First-principles data

Task: estimate the TM result for CaPbC2O6 [R-3].
Answer: hole conductivity effective mass (directional harmonic mean) 2.895 m_e and optical transition energy (median) 7.633 eV

Q: What does DFT-PBEsol give for SnZnSe2 [I-42d]?
A: The hole conductivity effective mass (directional harmonic mean) is 0.874 m_e.

Q: What does DFT-r2SCAN give for Sc3BiSeO5 [P2_1/m]?
A: The hole conductivity effective mass (directional harmonic mean) is 0.566 m_e.

Q: What does r2SCAN+D3(BJ) give for β-O (remark: doubtful)?
A: The hole conductivity effective mass (directional harmonic mean) is 4.228 m_e.